When Zn4Ag3Pt2 (#12) is calculated with r2SCAN, the density of states at the Fermi level with spin-orbit coupling is 0.24 per eV per atom.
When AuRbPo (#51) is calculated with r2SCAN+rVV10, the density of states effective mass for electrons is 0.57 m0, the Nc at 300 K is 1.1e+19 per cm³, the ΔE to next CB is 0.37 eV, the hole eff. mass is 0.32 m0, the density of states effective mass of holes is 0.98 m0 and the hole effective density of states (Nv) at 300 K is 2.4e+19 per cm³.
We ran r2SCAN on SrMgAg4Zn2 (R-3m) and found that its plasma energy ħω_p is 6.49 eV, its vF,rms is 9.37 ×10⁵ m/s, its ρ·λ is 11.6 ×10⁻¹⁶ Ω m², its smallest principal plasma frequency is 4.80 eV, its plasma frequency along the direction where it is highest is 7.18 eV and its ρλ product along the best axis is 9.69 ×10⁻¹⁶ Ω m².
When SrNpP2O8 (#64) is calculated with r2SCAN, the mh* (∥ a) is 24 m0.
We ran r2SCAN on La3OsO8 (P-1) and found that its abs(m_spin) on Os (SOC) is 0.32 μB.
We ran r2SCAN on Zn5PtNi2Mg2 (#127) and found that its Im ε_inter at ħω = 0.5 eV is 110, its Im ε_inter at ħω = 0.75 eV is 51, its Im ε_inter at ħω = 1 eV is 27, its Im ε_inter at ħω = 1.25 eV is 20, its Im ε_inter at ħω = 1.5 eV is 20 and its Im ε_inter at ħω = 2 eV is 19.
We ran HSE06 on EuCa3N2I2 (#6) and found that its calculated band-gap energy is 1.68 eV.
When Zn3Ir2Mg2 (#12) is calculated with r2SCAN, the mean Bader charge on magnesium atoms is 1.59 e, the mean Bader charge on iridium atoms is -1.82 e and the mean Bader charge on zinc atoms is 0.15 e.
When Sc6HfZr2 (C2/m) is calculated with r2SCAN, the elastic constant C11 is 113 GPa, the elastic constant C12 is 38.0 GPa, the elastic constant C13 is 35.3 GPa, the elastic constant C22 is 123 GPa, the elastic constant C23 is 47.7 GPa and the elastic constant C33 is 125 GPa.
We ran r2SCAN+rVV10 on LuCs3As2 (#72) and found that its principal EFG component Vzz at the Lu site is -14.2 ×10²¹ V/m², its EFG asymmetry parameter η at the Lu site is 0.24, its magnitude of the Lu quadrupole coupling constant is 1195 MHz, its max. NQR freq. (Lu) is 255 MHz, its principal EFG component Vzz at the As site is 4.77 ×10²¹ V/m² and its EFG asymmetry parameter η at the As site is 0.17.
When FeSr2F6 (#14) is calculated with r2SCAN+U, the average spin moment per Fe atom including induced moments is 4 μB.
We ran r2SCAN+rVV10 on AlBiBa2S5 (#62) and found that its calculated band-gap energy is 2.81 eV.